Calculations on CrPSe3 [P21/m, #11] with r²SCAN+rVV10 yield a CB effective mass mn* within the layers of 0.98 m0, an electron effective mass for density of states calculations of 0.79 m0, an effective density of states in the conduction band at 300 K of 1.7e+19 cm⁻³, an energy separation to the next conduction band of the same spin of 0.01 eV, an energy of the opposite-spin conduction band minimum above the CBM of 0.37 eV and an effective mass (holes) of 1.5 m0.

Calculations on HfCuAl2 [Cmcm, #63] with r2SCAN meta-GGA yield a real permittivity ε′ at 633 nm of 0.26 and an optical dielectric constant (imaginary part, 633 nm) of 18.

With r2SCAN meta-GGA, we obtain for Rh6In2N [Fm-3m, #225] a mean atoms-in-molecules (AIM) charge on Rh of -0.13 e, a mean atoms-in-molecules (AIM) charge on In of 0.84 e and a mean atoms-in-molecules (AIM) charge on N of -0.92 e.

With r2SCAN meta-GGA, we obtain for BaAg6Se4 [P-6m2] a σ_abs/V for a small spherical nanoparticle in water at λ = 400–700 nm of 7.9 μm²/μm³ and a σ_abs/V for a small spherical nanoparticle in water at λ = 700–1350 nm of 3.6 μm²/μm³.